Computed values

Task: estimate the HSE06 result for CsCN (space group Pmmn).
Answer: theoretical E$_{gap}$ 6.5 eV

Task: estimate the DSH result for CaSrSc4O8 (space group P-31m).
Answer: theoretical E$_{gap}$ 6.1 eV

Q: What does PBEsol give for FePd5Sb (space group P4/mmm) (-1.5% uniaxial strain along [110])?
A: The theoretical E$_{gap}$ is 0.0 eV.

Q: What does HSE06 give for Ni2W2Si3Ge (space group P4mm) (+3% shear strain between [100] and [001])?
A: The theoretical E$_{gap}$ is 0.0 eV.

Q: What does LDA give for Co2Ni (space group P-3m1)?
A: The theoretical E$_{gap}$ is 0.0 eV.

Q: What does optB88-vdW give for rhombohedral Ag1 S1 Te1 Y1 (space group R$\bar{3}$m)?
A: The theoretical E$_{gap}$ is 1.4 eV.

Task: estimate the HSE06 result for hexagonal barium digermanide (BaGe$_2$) (space group P6/mmm) (lattice parameters set to BaSi$_2$ values).
Answer: theoretical E$_{gap}$ 0.0 eV
Experiment gives unstrained BaGe2 (orthorhombic, Pnma) a band gap of 1.0 eV.

Task: estimate the HSEsol+SOC result for Nb2PtAl3 (space group R-3m).
Answer: theoretical E$_{gap}$ 0.0 eV